Computed values

According to DFT (LDA), a substitutional Cl impurity at the O site (site 4 of 8) in monoclinic Zn3Cd2Mg3O8 (Cm, #8) (sublattice concentration 1/16) (remark: doubtful: it includes the strain energy of another functional's geometry) has a substitution energy E_sub of 2.89 eV.
At the DFT-PBEsol level, a neutral vacant O site (site 1 of 2) in trigonal Zr2O (P-31m, #162) (27-atom supercell) (remark: doubtful: the average over energy may be far from the value at the Fermi level itself, and can even change the other way) shows a DOS within ~0.4 eV of EF of 0.570 states/eV per atom.
According to DFT-r2SCAN, a neutral vacant Pb site (site 2 of 6) in triclinic SnPb6S3Se4 (P1, #1) (28-atom supercell, referenced to the pure elements) has a defect formation energy of 1.45 eV.
At the DFT (LDA) level, a substitutional Sn impurity at the P site (next to 4 Al) in trigonal Al5GaN3P3 (P3m1, #156) (sublattice concentration 1/12) (remark: doubtful: it includes the strain energy of another functional's geometry) shows a substitution energy E_sub of 2.93 eV.